r²SCAN predicts that Cd3Be5Te8 (R3m) has a mean atomic volume of 27.1 A^3/atom.
HSE06+D3(BJ) gives AlSbSe2Te (P3m1) a mean atomic volume of 24.0 A^3/atom.